two-atom system of uncharged Sc and Rb in free space, lowest state found, classical two-body scattering using the repulsive portion of V(R), COM collision energy | scalar-relativistic LDA (remark: not checked against measurements) | momentum transfer cross-section σ_mt at a collision energy of 100 eV 4.28 Å² | momentum transfer cross-section σ_mt at a collision energy of 300 eV 2.52 Å² | momentum transfer cross-section σ_mt at a collision energy of 1000 eV 1.25 Å² | momentum transfer cross-section σ_mt at a collision energy of 3000 eV 0.604 Å²
gas-phase dissociative ionization e⁻ + SnMe(vinyl) → SnMe + C2H3⁺ + 2 e⁻ | ωB97M-V//ωB97X-D3(BJ) (remark: not checked against measurements) | thermochemical threshold at 0 K 11.23 eV
Si(100) 2×1 with both atoms of every dimer bearing one F, etch step (*O)(*Si)(*SiF)SiF + F(g) → (*Si)(*SiF)SiF2 + *O• (F• breaking the Si-O back bond, from the Si side; O inserted in one of its back bonds), lateral cell area of 1.18 nm² | RPBE//r²SCAN+rVV10 (remark: not checked against measurements; other bonds change too) | reaction energy from the separated reactants to the product -2.84 eV | reaction energy from the separated reactants to the product, at the best site found -2.79 eV
amorphous oxide with a metal composition of In:Ga:Zn = 1:3:6, O atom (bonded to 3 Zn; 3.12 Å from the defect) at an O vacancy (charge +2; the missing O was bonded to 1 Ga and 2 Zn; nearest metals Ga at 1.8 Å, Zn at 2.6 Å, Zn at 3.0 Å, Zn at 3.3 Å and Zn at 3.5 Å) | HSE06 on r²SCAN geometries (remark: such values missed their lab check; a learned potential made the glass; includes a lasting rearrangement of the glass) | C_Q(¹⁷O) 4.99 MHz
amorphous InGaZnO4 (cooled at 3 K/ps), O atom (bonded to 2 In and 2 Zn; 3.93 Å from the defect) at interstitial H (charge -1; as a hydroxyl; nearest metals Ga at 2.4 Å, In at 2.5 Å, In at 2.8 Å, In at 3.2 Å and Zn at 3.3 Å) | LAK on r²SCAN geometries (remark: such values missed their lab check; a learned potential made the glass; it may ionize in a larger cell; metals trap two of the electrons, and in HSE06 such forms are almost never as stable as charge +1; includes a lasting rearrangement of the glass) | C_Q(¹⁷O) 1.89 MHz
cubic GaAs, B–H complex (B_Ga–H_i), charge state -1 | r2SCAN meta-GGA | average partial charge from Bader analysis of 3 arsenic atoms 2.1 Å away from the defect center -0.54 e | average partial charge from Bader analysis of 3 gallium atoms 3.2 Å away from the defect center 0.67 e | atoms-in-molecules (AIM) charge of one arsenic atom 3.4 Å from the defect's center -0.58 e | average partial charge from Bader analysis of 3 arsenic atoms 3.8 Å away from the defect center -0.67 e | average partial charge from Bader analysis of 4 gallium atoms 4.1 Å away from the defect center 0.67 e | average partial charge from Bader analysis of 3 gallium atoms 4.9 Å away from the defect center 0.64 e
Cu (111), bare, reaction SiMe3(NHSiMe3) → C6H18NSi2* + H* (by C-H scission; SiMe3(NHSiMe3) = hexamethyldisilazane), in-plane cell area 0.88 nm², pressure of the gas 10 Pa | transition-state theory on rev-vdW-DF2//r²SCAN+rVV10 (remark: this method missed its lab check on sticking probabilities; crowded by its periodic images) | Arrhenius activation energy for reaction from the adsorbed state (250 °C) 1.24 eV | log10 of the surface reaction rate constant relative to the adsorbed state, k in s⁻¹, T = 250 °C -0.5 | log10 of the reverse rate constant in s⁻¹ at 250 °C 6.4 | log10 of the reactive sticking probability at 250 °C -11.1
H2S on hydroxylated wz-ZnO(10-10) (3.0 terminal OH, 3.0 bridging OH, 3.0 H2O per nm²), coverage 0.75 per nm², reacted: split into SH (on Zn) and H (on O), 1 S-H bond opened | rev-vdW-DF2//r²SCAN+rVV10 (remark: not checked against measurements; other products may be lower) | reactive chemisorption energy, gas-phase reference (negative = exothermic) -0.53 eV
MoCl5(g) + 5/2 SiH4(g) → Mo(s) + 5/2 SiCl2(g) + 5 H2(g) | rev-vdW-DF2 (remark: this method missed its lab check, putting depositions too far uphill) | electronic reaction energy ΔE_r 0.17 eV | Gibbs free energy change at 200 °C for gaseous reactants and products each at 1 bar -2.53 eV | Gibbs free energy change at 300 °C for gaseous reactants and products each at 1 bar -3.04 eV | Gibbs free energy change at 400 °C for gaseous reactants and products each at 1 bar -3.55 eV
monoclinic HfO2 (P21/c), film constrained in plane to the (011) net of the polar phase, biaxially strained by +2%, in its own energetically favored orientation | r²SCAN+rVV10 (remark: not checked against measurements) | mean strain-clamped static permittivity, electronic plus ionic 19.2 | static permittivity normal to the film (at fixed strain, with its long axis at about 45° to the film's normal, its twofold axis in the film's plane and the normal within its obtuse angle) 20.8 | mean optical dielectric constant 4.78 | lowest principal static dielectric constant at constant strain 16.8 | intermediate principal value of the clamped static dielectric tensor 19.8 | largest principal static ε_r at constant strain 20.9
gaseous SnMe2(SiH3), name: dimethyl(silyl)tin | B2GP-PLYP-D3(BJ)//ωB97X-D3(BJ) (remark: not checked against measurements) | first vertical ionization energy 7.20 eV | adiabatic IE 6.38 eV | vertical electron affinity EA_v 1.15 eV | adiabatic electron affinity (AEA) 1.88 eV | VDE (anion) 2.38 eV
the gas-phase addition Nb((CH3)3CN)(N(CH3)2)3 + H2 → NbH((CH3)3CNH)(N(CH3)2)3 | transition-state theory with Eckart tunneling on PW6B95-D3(BJ)//ωB97X-D3(BJ) (remark: not checked against measurements; may be far slower at low pressure) | log₁₀[k_∞(100 °C)/(cm³ molec⁻¹ s⁻¹)] -29.9 | log₁₀[k_∞(200 °C)/(cm³ molec⁻¹ s⁻¹)] -26.2 | log₁₀[k_∞(300 °C)/(cm³ molec⁻¹ s⁻¹)] -23.7 | log₁₀[k_∞(400 °C)/(cm³ molec⁻¹ s⁻¹)] -21.9
W_Ga-H complex near the a-HfO2/a-InGa3Zn2O8 interface, d_int = 1.5 Å (in a-InGa3Zn2O8, from interface #1) | HSE06 hybrid DFT (remark: one site in one model; this method missed its lab check) | isotropic HFCC (183W) of the atom with the largest spin population, charge state 0 -101.8 MHz
amorphous In-Ga-Zn oxide (In:Ga:Zn = 1:3:2), O atom (bonded to 1 Ga and 2 Zn; 3.56 Å from the defect) at an O vacancy holding one H (charge -1; as H on metal; the missing O was bonded to 1 In and 2 Ga; nearest metals Ga at 1.5 Å, Ga at 1.7 Å, In at 2.7 Å, Zn at 3.1 Å and In at 3.5 Å) | HSE06 on r²SCAN geometries (remark: such values missed their lab check; a learned potential made the glass; metals trap two of the electrons, and in HSE06 such forms are almost never as stable as charge +1) | C_Q(¹⁷O) 4.65 MHz
O vacancy near the interface of SiO2 on the ±c polar faces of 4H-SiC, 1.7 Å from the C-face 4H-SiC (000-1) interface (interface 2) into the amorphous SiO2, bonded to 2 Si | HSE06 hybrid DFT (remark: one site in one model; this method missed its lab check; includes rebonding) | ΔQ between the relaxed geometries of charge states 0 and -1 12.2 amu^½ Å
Bi-doped 4H-SiC (P6₃mc, 1.3×10²¹ cm⁻³, 2.78% of C sites substituted), periodic neutral impurity centers of 3m symmetry, hexagonal site with a first shell of 4 Si, pristine r2SCAN lattice vectors, non-SOC calculation | TASK on r²SCAN geometries (remark: the same calculation in HSE06 missed its lab check; another form is close in energy, and other methods may prefer it) | calculated Δ(E_C − E_V) of the pristine host with the same density n of jellium-compensated electrons -0.035 eV | optical effective mass of the undoped host with the same number of electrons added in a jellium background 0.427 m0 | unscreened ω_p of the jellium-compensated pristine host at equal electron concentration 2.08 eV
Si on N's site in free-standing monolayer h-BN | HSE06 hybrid DFT (remark: the conduction band edge is a weakly bound state; such values missed their lab check) | charge-state transition level (+1/0) under the CBM 5.45 eV | charge-state transition level (0/−1) under the CBM 2.41 eV
gaseous Ir(CO)2, name: dicarbonyliridium | ωB97M-V//ωB97X-D3(BJ) (remark: not checked against measurements; a ground state's spin is unsure; the ion may have a lower form) | adiabatic IE 8.48 eV
reaction MoCp(NH)* → MoCpN* + H* on Mo/N-terminated β-Mo2N(001) | harmonic transition-state theory on rev-vdW-DF2 (remark: this method missed its lab check on barriers) | log10 of the forward rate constant in s⁻¹ at 200 °C 2.1 | log10 of the forward rate constant in s⁻¹ at 300 °C 4.1 | log10 of the forward rate constant in s⁻¹ at 400 °C 5.5 | log10 of the backward rate constant in site⁻¹ s⁻¹ at 300 °C and unit coverages 5.5
hydrogenated amorphous silicon carbonitride (SiCN:H) with 39% H (modelled as Si36N22C28H54), reaction Si-CH3 + H2O → Si-OH + CH4 of one molecule with one Si-CH3 bond, at one 1.86 Å bond picked for a low transition state, with the attacked Si bonded to 3 N and 1 C, and the leaving C to 3 H and 1 Si at angles of 109°, 112° and 113° to the bond | r²SCAN+rVV10 (remark: the glass is a bond-switching model) | ZPVE contribution to the reactant-complex energy (w.r.t. the infinitely separated molecule and glass) 0.05 eV | zero-point energy correction to the transition-state energy relative to the free gas and the empty glass -0.02 eV | zero-point vibrational energy correction to ΔE_rxn (from the separated molecule and glass, by-product taken out to the gas phase) 0.02 eV
Ni4YAs2 (P42/mnm, no. 136), r2SCAN-relaxed structure | r2SCAN meta-GGA | resistivity–mean free path product for transport along a, constant-λ approximation 21.5 ×10⁻¹⁶ Ω m² | ρ₀λ product along c (constant mean free path approximation) 11.7 ×10⁻¹⁶ Ω m² | constant-mean-free-path ρλ (harmonic mean over the three principal axes) 16.8 ×10⁻¹⁶ Ω m²
ScAl3 (Pm-3m, no. 221), substitutional Cr on the Sc site | r2SCAN meta-GGA | Bader charge on Cr 0.21 e | atomic magnetic moment of chromium 3.12 Bohr magnetons | Ω_rel -6.7 Å^3 | shortest chromium-aluminum distance 2.83 angstrom
two-atom system of uncharged Mn and Lu in free space, lowest state found, referenced to the free atoms | scalar-relativistic ωB97M-V (remark: not checked against measurements) | interaction potential at an internuclear distance of 2.2 Å 0.644 eV
gas-phase reaction InCl(OH)2 → In(OH)2 + Cl | ωB97M-V//PBE0-D3(BJ) (remark: not checked against measurements) | reaction enthalpy for bond cleavage at 298 K 370.9 kJ mol⁻¹ | reaction Gibbs energy, Δ_rG, at T = 298 K and p = 1 bar 332 kJ mol⁻¹ | reaction Gibbs energy, Δ_rG, at T = 500 K and p = 1 bar 305 kJ mol⁻¹ | reaction Gibbs energy, Δ_rG, at T = 700 K and p = 1 bar 277 kJ mol⁻¹
tetragonal HfO2 (P42/nmc) with Ce on 12.5% of cation sites in a layer-by-layer filling of adjacent cation planes normal to the polar phase's b axis, Hf28Ce4O64 supercell, zero stress | DFT-LDA (remark: the same calculation in r2SCAN+rVV10 missed its lab check; functionals disagree widely) | mean strain-clamped static permittivity, electronic plus ionic 52.2 | lowest principal static dielectric constant at constant strain 21.5 | intermediate principal value of the clamped static dielectric tensor 57.9 | largest principal static ε_r at constant strain 77.0
α-cristobalite SiO2(101) slab bearing 4.9 single silanols (≡Si-OH) per square nanometer of surface, band of the Si-O stretch of OH bonded to Si (mixed with the motion of the slab's own bonds; the higher in wavenumber of 2 such; one mode per cell) at the reacting site after the step Hf-O-H* + ZrCl4 → Hf-O-ZrCl3* + HCl (earlier: HfCl4 binds at O-H and loses Cl as HCl, then H2O replaces the grafted group's Cl with OH, releasing HCl (three times)), lateral cell size 1.6 nm² | r²SCAN+rVV10 (remark: not checked against measurements; the product may have lower forms) | integrated IR absorption intensity per cell, polarised along the surface normal 15 km/mol
initially clean Ru(0001) after adsorption of 7.9 Br atoms per nm², removal of one surface atom as RuBr(g), lateral cell area of 0.76 nm² | r²SCAN+rVV10 (remark: not checked against measurements; an upper bound) | E_rem, lowest value among the sites found, any ligands sourced from the surface 6.90 eV
electron-attachment-induced cleavage of vapor-phase MoO3 into neutral MoO2 and the atomic oxygen anion | r²SCAN-D4//ωB97X-D3(BJ) (remark: not checked against measurements) | thermochemical threshold at 0 K 4.59 eV
gaseous V(vinyl)Cl3 | PBE0-D3(BJ) | interatomic distance between the central vanadium atom and the carbon atom of the ligand 1.957 angstrom | minimum V-Cl distance from the central atom to a ligand 2.134 angstrom | maximum centre–ligand V–Cl bond distance 2.151 angstrom | intrinsic atomic orbital charge on the central V 1.19 e | QTAIM charge on the central V 1.82 e
HfIr3 (Pm-3m), averaged over orientations, single crystal with fully diffuse surfaces | PBEsol + a Boltzmann size-effect model (remark: not checked against measurements; its bulk resistivity comes from a calculation that missed its lab check) | 295 K resistivity of a square nanowire, 5 nm × 5 nm cross-section 26.9 μΩ cm | 295 K resistivity of a square nanowire, 10 nm × 10 nm cross-section 18.9 μΩ cm | 295 K resistivity of a square nanowire, 20 nm × 20 nm cross-section 14.7 μΩ cm | 295 K resistivity of a square nanowire, 50 nm × 50 nm cross-section 12.2 μΩ cm
BiPd (Cmc21, no. 36), r2SCAN-optimized geometry with lattice parameters b < a < c | PBEsol + Boltzmann transport with a constant mean free path (remark: the same calculation in r2SCAN missed its lab check) | apparent charge-carrier density from the modulus of the mean Hall constant at 295 K 6.82 ×10²² cm⁻³ | ratio of Hall mobility to mean free path (in nm) at 295 K 0.616 cm²/(V s)
reaction Me-amd* → CH3NC(CH3)NCH2* + H* on Rh(111), Me-amd: N,N'-dimethylacetamidinate | optB88-vdW//rev-vdW-DF2 (remark: not checked against measurements) | reaction energy with each species adsorbed separately -0.27 eV